Relaxed structures from a DFT study of these cases:
- a Ga vacancy with added 3 H near the interface of Si3N4 on the polar faces of Al0.25Ga0.75N
- a Ga vacancy near the interface of Si3N4 on the polar faces of Al0.25Ga0.75N

They can include metastable forms and reference structures, such as a clean host or a free molecule. Learned potentials proposed many of the starting structures, and made any amorphous part.

A periodic cell (Al20Ga54H24N146Si50, charge +2, net moment 2 μB), relaxed in r2SCAN:
294
Lattice="11.4786 0 0 -0.4415 11.4701 0 -0.3003 -0.2072 23.7841" pbc="T T T"
H 7.304 10.35 0.021
N 10.195 1.194 0.475
N 0.037 6.627 0.548
N 9.17 4.401 0.674
N 6.982 1.978 0.765
N 3.828 2.712 0.83
N 0.748 3.516 0.833
N 6.082 5.024 0.76
N 2.119 8.893 0.841
N 10.558 9.673 0.84
N 4.298 11.081 0.772
N 1.635 0.406 0.947
N 3.097 5.8 0.936
N 8.305 7.365 0.922
N 5.234 8.038 0.884
N 7.471 10.43 1.014
Ga 8.732 2.491 1.223
Al 0.404 1.673 1.338
Ga 10.138 7.845 1.333
Al 9.25 10.967 1.319
Ga 6.526 0.28 1.412
Ga 3.359 0.892 1.428
Ga 5.684 3.184 1.387
Ga 2.577 4.092 1.446
Ga 10.946 4.859 1.391
Ga 7.826 5.56 1.427
Al 4.759 6.267 1.436
Ga 1.791 7.041 1.363
Al 0.839 10.18 1.408
Ga 6.973 8.631 1.506
Ga 3.901 9.328 1.479
N 8.777 2.497 3.233
N 0.353 1.741 3.251
N 5.656 3.307 3.346
N 10.956 4.825 3.305
N 7.811 5.526 3.345
N 10.095 7.829 3.326
N 0.847 10.064 3.345
N 9.228 10.913 3.266
N 6.514 0.199 3.359
N 3.488 0.945 3.373
N 2.575 4.044 3.392
N 4.819 6.319 3.358
N 1.733 7.099 3.366
N 6.926 8.604 3.416
N 3.891 9.313 3.405
Ga 1.685 0.45 3.903
Ga 10.096 1.251 3.919
Ga 6.986 2.001 3.922
Ga 0.811 3.496 3.94
Ga 9.182 4.269 3.924
Al 3.045 5.812 3.907
Ga 8.286 7.32 3.931
Ga 10.548 9.629 3.873
Ga 7.42 10.413 3.941
Ga 3.901 2.742 3.978
Al 6.074 5.04 3.959
Ga -0.022 6.574 3.972
Al 5.204 8.066 3.999
Al 2.145 8.84 3.983
Ga 4.333 11.133 4.028
N 6.086 5.019 5.847
N 3.003 5.821 5.837
N 1.706 0.467 5.863
N 10.095 1.245 5.865
N 6.978 1.938 5.899
N 3.896 2.74 5.923
N 0.791 3.498 5.895
N 9.228 4.281 5.877
N -0.016 6.495 5.936
N 8.259 7.319 5.85
N 5.184 8.108 5.884
N 2.186 8.826 5.875
N 7.378 10.433 5.888
N 4.352 11.113 5.984
N 10.519 9.636 6.074
Al 6.522 0.198 6.528
Ga 8.743 2.49 6.505
Ga 5.663 3.243 6.531
Ga 2.574 4.034 6.512
Al 10.971 4.707 6.453
Ga 7.838 5.526 6.489
Ga 4.771 6.301 6.515
Al 1.751 7.082 6.457
Ga 10.013 7.705 6.468
Ga 6.956 8.624 6.502
Al 3.906 9.344 6.532
Ga 9.114 10.984 6.481
Ga 3.459 0.967 6.571
Ga 0.391 1.706 6.555
Ga 0.997 10.183 6.6
H 10.585 9.551 7.121
N 6.522 0.194 8.438
N 10.988 4.674 8.367
N 7.797 5.521 8.424
N 1.721 7.067 8.372
N 10.043 7.747 8.352
N 6.942 8.597 8.447
N 3.929 9.296 8.424
N 9.028 11.072 8.396
N 3.436 1.014 8.535
N 0.432 1.676 8.529
N 8.753 2.484 8.451
N 5.633 3.268 8.495
N 2.619 3.999 8.485
N 4.814 6.296 8.485
N 0.961 10.219 8.482
Ga -0.094 6.513 8.572
Ga 9.174 4.299 9.002
Al 6.097 5.015 9.049
Ga 8.334 7.341 9.001
Al 5.22 8.069 9.033
Ga 10.119 1.247 9.126
Ga 6.977 1.976 9.085
Al 3.909 2.749 9.101
Ga 0.868 3.475 9.115
Ga 3.015 5.802 9.098
Ga 2.111 8.875 9.112
Ga 7.394 10.364 9.105
Ga 4.286 11.112 9.059
Al 1.724 0.41 9.169
H 0.233 7.297 10.249
H 10.677 9.982 10.42
N 9.208 4.339 10.929
N 8.351 7.402 10.923
N 5.218 8.081 10.927
N 3.918 2.771 11.014
N 6.14 5.005 10.953
N 4.269 11.048 11.01
N 1.704 0.463 11.12
N 10.081 1.315 11.063
N 7.051 1.984 11.064
N 0.831 3.516 11.125
N 2.973 5.838 11.072
N 0.009 6.755 11.083
N 2.184 8.804 11.111
N 7.443 10.413 11.062
N 10.576 9.83 11.435
Ga 10.972 4.876 11.478
Ga 6.469 0.168 11.585
Al 8.794 2.601 11.568
Ga 5.69 3.234 11.623
Ga 7.871 5.641 11.575
Ga 4.807 6.274 11.562
Ga 6.982 8.601 11.574
Al 3.94 9.27 11.606
Ga 3.495 0.97 11.71
Al 0.365 1.716 11.665
Ga 10.035 7.982 11.658
Ga 2.623 4.043 11.76
Al 1.757 7.092 11.786
Ga 9.095 11.092 11.83
Ga 1.012 10.148 11.948
H 0.239 1.563 13.246
H 3.772 1.147 13.294
N 6.119 0.009 13.422
N 8.947 2.965 13.376
N 10.8 5.239 13.406
N 8.069 5.786 13.494
N 4.994 6.122 13.472
N 9.985 7.84 13.536
N 6.977 8.291 13.463
N 1.426 7.144 13.623
N 4.062 8.702 13.576
N 2.998 4.247 13.703
N 9.04 0.014 13.817
N 5.597 3.153 13.752
H -0.015 4.566 13.82
H 6.578 3.391 13.947
Si 9.153 4.587 13.918
N 1.597 9.838 13.858
Si 8.387 7.425 14.034
H 4.272 9.642 13.954
Si -0.215 6.863 14.14
Si 5.487 7.641 14.064
Si 4.625 4.664 14.249
H 0.453 2.7 14.287
Si 5.635 1.344 14.434
Si 2.405 8.361 14.372
H 9.346 10.994 14.371
Si 6.975 11.19 14.496
Si 8.849 1.747 14.566
N 0.539 3.448 14.992
N 7.275 1.397 15.146
Si 0.898 10.621 15.134
Si 2.132 3.972 15.173
N 1.528 0.83 15.371
N 10.673 10.67 15.542
N 9.208 4.354 15.587
N 3.32 2.811 15.75
N 8.455 7.861 15.735
N 4.663 0.515 15.758
N 10.105 1.868 15.765
N 5.684 7.672 15.772
N 6.59 10.192 15.798
N -0.389 6.805 15.882
Si 10.61 3.492 16.032
N 4.741 4.856 15.97
N 2.812 8.062 16.05
Si -0.105 0.829 16.146
Si 3.031 1.192 16.12
H 9.027 5.142 16.195
N 1.957 5.307 16.272
Si 7.033 8.602 16.315
Si 9.8 7.6 16.769
Si 4.381 7.962 16.781
N 1.285 10.048 16.768
Si 5.279 10.895 16.79
H 6.447 2.087 16.938
Si 4.579 3.382 16.872
Si 0.489 5.783 17.032
Si 3.457 5.433 17.076
Si -0.37 10.217 17.168
N 4.244 9.617 17.391
N 11.079 4.229 17.473
Si 2.508 9.194 17.479
N 5.71 2.378 17.587
H 6.815 6.059 17.697
N 2.602 1.38 17.77
N 10.297 8.933 17.804
N -0.137 0.341 17.868
N 6.859 0.141 18.038
N 3.495 4.017 18.047
N 9.402 6.446 17.958
N 4.077 6.724 17.975
N 7.077 8.782 18.022
H 1.945 0.685 18.105
H 8.734 2.155 18.532
N 0.602 6.769 18.46
Si 7.928 6.004 18.658
Si 7.373 10.374 18.748
Si 2.672 2.742 18.804
Si 10.06 3.9 18.916
Si 5.919 1.284 19.031
N 9.645 2.221 18.978
N 8.355 4.438 19.199
Si 10.565 6.526 19.248
N 2.113 8.861 19.2
Si 10.359 0.701 19.286
N 8.98 10.687 19.362
Si 10.109 9.31 19.511
Si 6.504 8.138 19.59
Si 4.282 6.297 19.702
N 4.984 -0.057 19.814
N 1.303 3.039 19.823
Si 1.607 7.282 19.81
N 10.932 4.987 19.94
N 3.831 2.306 19.961
N 5.423 4.91 20.014
N 2.567 5.868 20.129
N 7.497 6.87 20.112
N 4.896 7.939 20.145
N 6.407 2.487 20.238
N 9.896 7.786 20.187
N 6.644 9.767 20.184
N 2.143 0.335 20.343
Si 7.116 4.054 20.3
Si 1.718 10.079 20.439
Si 1.126 4.664 20.478
N -0.025 9.9 20.461
Si 3.774 0.747 20.648
Si 4.9 3.377 20.619
Si 4.783 9.747 20.669
Si 1.126 1.602 20.908
N 10.987 0.944 20.997
H -0.386 10.713 20.978
Si 8.691 7.383 21.338
N 0.706 7.376 21.424
H 0.169 8.243 21.387
N 3.134 9.894 21.532
Si 7.258 10.104 21.784
N 8.363 0.293 22.012
N 7.345 4.332 22.035
N 0.775 4.834 22.19
N 9.546 6.035 22.221
N 8.203 8.756 22.193
H 7.558 0.843 22.337
N 4.069 0.953 22.325
N 4.499 3.656 22.265
N 5.528 10.159 22.269
Si 9.803 1.26 22.373
N 1.665 2.299 22.392
N 10.106 3.039 22.376
H 5.465 6.147 22.389
Si -0.165 6.246 22.507
Si 8.956 4.407 22.687
Si 5.758 4.758 22.795
Si 4.046 10.839 22.811
Si 3.418 2.419 22.896
Si 0.366 3.352 22.895
H 4.952 7.885 23.647
H 1.887 8.672 23.603
H 10.199 9.442 23.599
H 7.964 7.315 23.694

A periodic cell (Al20Ga54H24N146Si50, charge +1, net moment 1 μB), relaxed in r2SCAN:
294
Lattice="11.4786 0 0 -0.4415 11.4701 0 -0.3003 -0.2072 23.7841" pbc="T T T"
H 7.268 10.325 0.017
N 10.194 1.202 0.472
N 0.04 6.631 0.54
N 9.172 4.408 0.678
N 6.986 1.982 0.776
N 3.829 2.717 0.834
N 0.748 3.521 0.836
N 6.086 5.028 0.766
N 2.123 8.899 0.834
N 10.559 9.681 0.817
N 4.3 11.084 0.775
N 1.633 0.417 0.941
N 3.099 5.804 0.938
N 8.3 7.37 0.916
N 5.238 8.043 0.901
N 7.464 10.426 1.002
Ga 8.737 2.498 1.236
Al 0.402 1.679 1.349
Ga 10.137 7.857 1.326
Al 9.246 10.969 1.307
Ga 6.532 0.281 1.419
Ga 3.355 0.896 1.434
Ga 5.685 3.189 1.395
Ga 10.949 4.87 1.395
Ga 7.832 5.57 1.44
Al 4.76 6.271 1.444
Ga 1.792 7.049 1.366
Al 0.837 10.188 1.406
Ga 2.576 4.098 1.454
Ga 6.981 8.634 1.529
Ga 3.899 9.332 1.487
N 8.785 2.513 3.247
N 9.224 10.935 3.229
N 0.355 1.753 3.266
N 10.961 4.839 3.305
N 10.099 7.838 3.29
N 0.857 10.073 3.321
N 6.521 0.207 3.366
N 3.487 0.954 3.38
N 5.657 3.318 3.353
N 2.573 4.055 3.402
N 7.819 5.54 3.361
N 4.821 6.327 3.367
N 1.736 7.109 3.364
N 6.941 8.612 3.439
N 3.894 9.319 3.414
Ga 1.681 0.445 3.909
Ga 10.094 1.243 3.931
Ga 6.993 2.012 3.925
Ga 9.198 4.283 3.943
Al 3.04 5.826 3.919
Ga 10.543 9.646 3.917
Ga 3.899 2.752 3.983
Ga 0.803 3.514 3.959
Al 6.081 5.053 3.967
Ga -0.029 6.599 3.973
Ga 8.319 7.337 3.955
Al 5.211 8.076 4.005
Al 2.137 8.852 3.986
Ga 7.446 10.431 3.955
Ga 4.339 11.142 4.026
N 2.997 5.839 5.849
N 1.691 0.455 5.887
N 10.095 1.225 5.886
N 6.984 1.955 5.899
N 3.892 2.747 5.928
N 0.775 3.534 5.918
N 9.249 4.296 5.896
N 6.099 5.037 5.855
N -0.026 6.543 5.925
N 8.32 7.349 5.89
N 5.188 8.125 5.888
N 2.163 8.846 5.892
N 10.532 9.64 5.889
N 7.415 10.451 5.911
N 4.363 11.126 5.981
Al 6.54 0.211 6.523
Ga 8.757 2.497 6.505
Ga 5.665 3.255 6.529
Ga 2.567 4.047 6.518
Al 10.982 4.789 6.512
Ga 7.865 5.548 6.485
Ga 4.771 6.316 6.513
Al 1.72 7.089 6.484
Ga 10.103 7.842 6.461
Ga 6.973 8.639 6.491
Al 3.894 9.362 6.518
Ga 0.834 10.139 6.517
Ga 9.204 10.913 6.502
Ga 3.451 0.962 6.557
Ga 0.383 1.73 6.552
N 6.522 0.22 8.43
N 8.75 2.508 8.449
N 10.991 4.769 8.413
N 7.81 5.535 8.425
N 1.728 7.091 8.382
N 10.058 7.737 8.392
N 6.943 8.622 8.441
N 3.934 9.328 8.411
N 3.428 1.01 8.525
N 0.417 1.692 8.529
N 5.628 3.282 8.493
N 2.61 4.003 8.488
N 4.824 6.313 8.48
N 0.967 10.218 8.493
N 9.117 10.995 8.453
H 10.269 8.637 8.813
H 0.093 9.956 8.95
H 9.776 10.376 8.919
Ga 9.192 4.31 9.028
Al 6.099 5.025 9.05
Ga -0.014 6.553 9.037
Ga 8.261 7.324 9.024
Al 5.222 8.088 9.03
Ga 10.087 1.278 9.128
Ga 6.978 1.998 9.089
Al 3.903 2.757 9.1
Ga 0.841 3.509 9.13
Ga 3.024 5.807 9.091
Ga 2.196 8.831 9.134
Ga 7.375 10.405 9.098
Ga 4.304 11.137 9.067
Al 1.738 0.491 9.192
N 6.132 5.01 10.949
N -0.021 6.657 10.949
N 8.352 7.394 10.922
N 5.211 8.091 10.921
N 3.909 2.769 11.011
N 9.19 4.318 10.952
N 7.439 10.417 11.046
N 4.269 11.052 11.011
N 1.7 0.476 11.105
N 10.07 1.314 11.059
N 7.039 1.984 11.064
N 0.817 3.507 11.136
N 2.965 5.84 11.056
N 2.181 8.811 11.092
N 10.575 9.801 11.348
Ga 10.957 4.884 11.527
Ga 6.477 0.167 11.592
Al 8.786 2.582 11.587
Ga 5.68 3.236 11.619
Ga 7.871 5.634 11.584
Ga 4.79 6.28 11.553
Ga 10.113 7.978 11.595
Ga 6.991 8.606 11.566
Al 3.926 9.273 11.617
Ga 3.484 0.962 11.719
Al 0.351 1.713 11.662
Ga 2.606 4.048 11.745
Al 1.662 7.082 11.68
Ga 9.176 11.01 11.75
Ga 0.902 10.125 11.875
H 0.234 1.559 13.245
H 3.747 1.142 13.296
N 6.106 0.004 13.423
N 8.923 2.948 13.395
N 10.777 5.196 13.454
N 8.047 5.766 13.507
N 4.988 6.113 13.465
N 9.981 7.785 13.498
N 6.974 8.279 13.452
N 1.402 7.126 13.564
N 4.058 8.689 13.566
N 5.587 3.145 13.747
N 2.987 4.253 13.699
N 9.02 0.012 13.82
N 1.591 9.819 13.838
H 6.571 3.38 13.938
H -0.04 4.521 13.863
Si 9.13 4.566 13.942
Si 8.39 7.412 14.013
H 4.255 9.624 13.961
Si -0.227 6.832 14.122
Si 5.486 7.633 14.053
Si 4.622 4.657 14.247
H 0.45 2.673 14.3
Si 2.384 8.339 14.333
H 9.328 10.977 14.345
Si 5.63 1.335 14.44
Si 6.968 11.181 14.491
Si 8.84 1.717 14.571
N 0.54 3.414 15.013
Si 0.897 10.598 15.115
N 7.259 1.386 15.157
Si 2.13 3.952 15.176
N 1.526 0.81 15.365
N 10.673 10.652 15.538
N 9.188 4.331 15.613
N 3.325 2.793 15.727
N 8.459 7.861 15.72
N 4.655 0.5 15.76
N 10.097 1.848 15.773
N 5.685 7.658 15.762
N 6.579 10.18 15.792
N -0.387 6.798 15.876
Si 10.6 3.471 16.041
N 4.735 4.847 15.967
N 2.807 8.042 16.023
Si -0.106 0.811 16.134
Si 3.022 1.182 16.117
H 9.03 5.129 16.215
N 1.952 5.292 16.269
Si 7.033 8.593 16.305
Si 9.8 7.594 16.756
Si 4.373 7.946 16.759
N 1.285 10.035 16.761
Si 5.27 10.881 16.781
H 6.434 2.074 16.928
Si 4.565 3.368 16.862
Si 0.484 5.774 17.024
Si 3.453 5.421 17.072
Si -0.366 10.206 17.16
N 4.238 9.597 17.38
N 11.075 4.222 17.475
Si 2.504 9.174 17.464
N 5.702 2.37 17.583
H 6.813 6.052 17.695
N 2.596 1.376 17.767
N 10.297 8.925 17.799
N -0.137 0.329 17.864
N 6.852 0.131 18.033
N 3.49 4.009 18.045
N 9.399 6.443 17.95
N 4.069 6.717 17.967
N 7.077 8.774 18.015
H 1.954 0.673 18.113
H 8.741 2.148 18.513
N 0.601 6.761 18.455
Si 7.927 6 18.654
Si 7.37 10.368 18.74
Si 2.667 2.738 18.8
Si 10.059 3.895 18.916
Si 5.917 1.28 19.023
N 9.644 2.214 18.977
N 8.354 4.435 19.199
Si 10.563 6.522 19.24
N 2.111 8.854 19.195
Si 10.36 0.694 19.28
N 8.978 10.681 19.359
Si 10.108 9.305 19.503
Si 6.502 8.134 19.583
Si 4.279 6.292 19.695
N 4.979 -0.057 19.812
N 1.297 3.035 19.821
Si 1.604 7.276 19.806
N 10.929 4.985 19.939
N 3.82 2.307 19.968
N 5.421 4.908 20.014
N 2.566 5.865 20.127
N 7.496 6.867 20.108
N 4.894 7.935 20.138
N 6.402 2.484 20.233
N 9.896 7.781 20.182
N 6.64 9.764 20.179
N 2.141 0.331 20.347
Si 7.113 4.051 20.3
Si 1.716 10.075 20.433
Si 1.123 4.66 20.476
N -0.027 9.896 20.454
Si 3.772 0.747 20.65
Si 4.896 3.376 20.617
Si 4.781 9.746 20.665
Si 1.124 1.6 20.909
N 10.986 0.942 20.997
H -0.388 10.708 20.972
Si 8.691 7.381 21.333
N 0.705 7.374 21.42
H 0.167 8.24 21.382
N 3.134 9.891 21.53
Si 7.258 10.103 21.779
N 8.363 0.292 22.013
N 7.344 4.329 22.036
N 0.775 4.834 22.187
N 9.545 6.034 22.219
N 8.202 8.754 22.183
N 4.068 0.951 22.327
N 4.503 3.654 22.268
N 5.527 10.158 22.265
H 7.56 0.837 22.352
Si 9.803 1.262 22.376
N 1.665 2.301 22.392
N 10.106 3.041 22.376
H 5.467 6.145 22.392
Si -0.164 6.246 22.506
Si 8.956 4.409 22.69
Si 5.76 4.756 22.8
Si 4.045 10.838 22.812
Si 3.418 2.419 22.899
Si 0.367 3.353 22.898
H 1.897 8.674 23.596
H 10.206 9.451 23.576
H 7.944 7.319 23.689
H 4.965 7.893 23.664

A periodic cell (Al20Ga54H24N146Si50, charge +1, net moment 1 μB), relaxed in r2SCAN:
294
Lattice="11.4786 0 0 -0.4415 11.4701 0 -0.3003 -0.2072 23.7841" pbc="T T T"
H 7.253 10.33 0.013
N 10.193 1.203 0.466
N 0.039 6.632 0.536
N 9.171 4.409 0.674
N 6.983 1.984 0.771
N 3.827 2.717 0.831
N 0.747 3.522 0.833
N 6.084 5.029 0.763
N 2.123 8.901 0.823
N 10.557 9.683 0.806
N 4.298 11.085 0.773
N 1.633 0.42 0.933
N 8.297 7.372 0.91
N 5.235 8.045 0.895
N 3.093 5.805 0.957
N 7.46 10.428 0.996
Ga 8.733 2.499 1.236
Al 0.397 1.68 1.347
Ga 10.132 7.861 1.323
Al 9.243 10.969 1.302
Ga 6.53 0.284 1.421
Ga 3.357 0.895 1.437
Ga 5.685 3.19 1.396
Ga 10.946 4.871 1.393
Ga 7.832 5.573 1.438
Al 4.77 6.276 1.445
Ga 1.779 7.062 1.369
Al 0.834 10.187 1.398
Ga 2.569 4.085 1.456
Ga 6.979 8.637 1.528
Ga 3.896 9.335 1.489
N 8.783 2.517 3.242
N 9.223 10.939 3.22
N 0.357 1.754 3.258
N 10.961 4.84 3.301
N 10.1 7.84 3.281
N 0.858 10.077 3.305
N 6.519 0.21 3.365
N 3.483 0.955 3.378
N 5.656 3.321 3.352
N 2.574 4.06 3.398
N 7.818 5.545 3.357
N 4.817 6.33 3.362
N 1.738 7.113 3.355
N 6.939 8.615 3.435
N 3.891 9.324 3.411
Ga 1.678 0.441 3.923
Ga 10.094 1.246 3.924
Ga 6.992 2.014 3.927
Ga 9.197 4.287 3.941
Al 3.039 5.831 3.926
Ga 10.548 9.652 3.918
Ga 3.898 2.751 3.986
Ga 0.801 3.514 3.959
Al 6.081 5.056 3.967
Ga -0.03 6.603 3.969
Ga 8.32 7.343 3.953
Al 5.208 8.084 4.007
Al 2.132 8.862 3.994
Ga 7.447 10.436 3.952
Ga 4.336 11.145 4.033
N 2.999 5.843 5.846
N 1.685 0.457 5.882
N 10.094 1.236 5.875
N 6.983 1.959 5.899
N 3.891 2.748 5.927
N 0.777 3.54 5.913
N 9.25 4.302 5.893
N 6.101 5.042 5.853
N -0.022 6.545 5.916
N 8.321 7.355 5.888
N 5.188 8.131 5.887
N 2.16 8.847 5.885
N 10.53 9.646 5.87
N 7.414 10.458 5.905
N 4.361 11.13 5.984
Ga 10.111 7.854 6.45
Al 6.539 0.213 6.524
Ga 0.387 1.731 6.548
Ga 8.758 2.501 6.5
Ga 5.663 3.258 6.527
Ga 2.57 4.052 6.517
Al 10.985 4.795 6.506
Ga 7.868 5.557 6.482
Ga 4.772 6.324 6.512
Al 1.723 7.101 6.484
Ga 6.973 8.647 6.488
Al 3.88 9.365 6.527
Ga 9.209 10.919 6.486
Ga 3.438 0.959 6.567
Ga 0.826 10.142 6.608
N 6.54 0.215 8.434
N 8.753 2.515 8.447
N 10.998 4.775 8.409
N 7.825 5.557 8.425
N 1.735 7.096 8.379
N 10.086 7.771 8.386
N 6.95 8.631 8.441
N 3.929 9.324 8.418
N 9.155 10.99 8.443
N 3.424 1.017 8.532
N 0.421 1.702 8.526
N 5.633 3.289 8.491
N 2.618 4.016 8.484
N 4.833 6.32 8.476
N 0.869 10.2 8.51
H 10.432 8.68 8.702
H 9.942 10.419 8.761
Ga 9.2 4.319 9.014
Al 6.108 5.036 9.04
Ga -0.002 6.565 9.009
Ga 8.292 7.356 9.002
Al 5.219 8.098 9.022
Ga 4.296 11.133 9.047
Ga 10.098 1.279 9.101
Ga 6.979 2 9.08
Al 3.9 2.76 9.092
Ga 0.853 3.508 9.116
Ga 3.027 5.826 9.082
Ga 2.103 8.901 9.098
Ga 7.416 10.406 9.087
Al 1.701 0.406 9.151
N 9.199 4.329 10.944
N 6.138 5.019 10.94
N -0.013 6.667 10.938
N 8.362 7.408 10.913
N 5.226 8.095 10.917
N 10.075 1.318 11.047
N 3.913 2.786 11.005
N 2.968 5.855 11.049
N 7.454 10.424 11.05
N 4.271 11.057 11.002
N 1.707 0.477 11.106
N 7.043 1.989 11.059
N 0.826 3.511 11.128
N 2.18 8.826 11.094
Ga 10.971 4.877 11.515
Ga 4.792 6.285 11.549
Ga 6.469 0.173 11.579
Al 8.786 2.598 11.57
Ga 5.685 3.246 11.617
Ga 7.87 5.633 11.573
Ga 10.102 7.885 11.602
Ga 6.994 8.612 11.568
Al 3.935 9.272 11.595
Ga 3.5 0.985 11.688
Al 0.362 1.72 11.651
Al 1.674 7.097 11.675
Ga 2.61 4.066 11.753
Ga 9.095 11.112 11.824
N 10.559 9.819 11.916
Ga 1.026 10.174 11.914
H 10.481 9.588 12.918
H 0.225 1.552 13.232
H 3.815 1.163 13.287
N 6.103 -0.001 13.413
N 8.927 2.945 13.383
N 10.793 5.181 13.447
N 8.049 5.752 13.497
N 4.993 6.113 13.459
N 9.979 7.738 13.513
N 6.982 8.27 13.451
N 1.399 7.145 13.561
N 4.065 8.687 13.559
N 5.58 3.153 13.73
N 2.973 4.264 13.684
N 9.007 0.028 13.83
H 6.558 3.388 13.941
H -0.031 4.497 13.853
Si 9.139 4.559 13.931
H 4.264 9.625 13.948
N 1.627 9.837 13.855
Si 8.379 7.387 14.024
Si 5.487 7.629 14.048
Si -0.209 6.805 14.135
Si 4.6 4.657 14.231
H 0.449 2.66 14.303
Si 2.399 8.339 14.334
Si 5.583 1.335 14.413
H 9.314 11.007 14.372
Si 6.948 11.199 14.499
Si 8.816 1.74 14.58
N 0.544 3.399 15.016
N 7.231 1.399 15.148
Si 0.917 10.605 15.129
Si 2.144 3.935 15.159
N 1.524 0.814 15.371
N 10.68 10.644 15.525
N 9.195 4.324 15.602
N 3.34 2.777 15.723
N 8.458 7.852 15.722
N 4.645 0.482 15.758
N 10.087 1.843 15.771
N 5.687 7.658 15.759
N 6.58 10.181 15.791
N -0.383 6.783 15.882
Si 10.605 3.463 16.039
N 4.727 4.844 15.956
N 2.81 8.039 16.023
Si -0.111 0.809 16.13
Si 3.021 1.182 16.129
H 9.021 5.114 16.209
N 1.951 5.277 16.263
Si 7.033 8.593 16.303
Si 9.802 7.582 16.757
Si 4.376 7.939 16.759
N 1.286 10.031 16.767
Si 5.265 10.877 16.781
H 6.422 2.062 16.919
Si 4.559 3.362 16.854
Si 0.491 5.758 17.027
Si 3.451 5.413 17.065
Si -0.37 10.2 17.155
N 4.24 9.589 17.383
N 11.073 4.213 17.477
Si 2.507 9.168 17.467
N 5.697 2.363 17.579
H 6.814 6.046 17.693
N 2.591 1.369 17.776
N 10.295 8.918 17.794
N -0.149 0.321 17.855
N 6.85 0.127 18.032
N 3.493 4.008 18.047
N 9.4 6.434 17.951
N 4.068 6.71 17.963
N 7.078 8.771 18.013
H 1.972 0.655 18.139
H 8.74 2.143 18.509
N 0.604 6.752 18.456
Si 7.926 5.994 18.655
Si 7.368 10.365 18.739
Si 2.668 2.737 18.798
Si 10.059 3.888 18.918
Si 5.914 1.278 19.019
N 9.641 2.208 18.977
N 8.354 4.429 19.201
Si 10.565 6.515 19.24
N 2.111 8.848 19.196
Si 10.357 0.688 19.278
N 8.976 10.675 19.357
Si 10.107 9.299 19.5
Si 6.502 8.13 19.581
Si 4.279 6.286 19.69
N 4.977 -0.061 19.81
N 1.298 3.033 19.822
Si 1.606 7.271 19.806
N 10.931 4.979 19.94
N 3.819 2.304 19.968
N 5.423 4.905 20.014
N 2.567 5.861 20.13
N 7.496 6.864 20.106
N 4.894 7.93 20.135
N 6.4 2.48 20.232
N 9.897 7.777 20.178
N 6.638 9.76 20.177
Si 7.112 4.046 20.299
N 2.139 0.326 20.35
N -0.028 9.893 20.449
Si 1.716 10.07 20.434
Si 1.127 4.657 20.475
Si 3.771 0.744 20.648
Si 4.894 3.374 20.615
Si 4.78 9.742 20.663
Si 1.122 1.597 20.907
N 10.984 0.938 20.993
H -0.39 10.706 20.966
Si 8.692 7.378 21.33
N 0.706 7.372 21.419
H 0.167 8.238 21.379
N 3.133 9.887 21.529
Si 7.258 10.101 21.776
N 8.362 0.29 22.008
N 7.344 4.326 22.034
N 0.778 4.833 22.188
N 9.545 6.032 22.215
N 8.203 8.752 22.178
H 7.559 0.835 22.345
N 4.068 0.949 22.325
N 4.499 3.654 22.266
N 5.527 10.155 22.263
Si 9.802 1.26 22.373
N 1.663 2.297 22.392
N 10.106 3.041 22.371
H 5.466 6.143 22.389
Si -0.165 6.245 22.504
Si 8.955 4.407 22.687
Si 5.761 4.754 22.796
Si 4.045 10.835 22.811
Si 3.418 2.415 22.896
Si 0.365 3.351 22.895
H 1.901 8.674 23.586
H 10.2 9.45 23.566
H 7.939 7.322 23.683
H 4.963 7.899 23.658
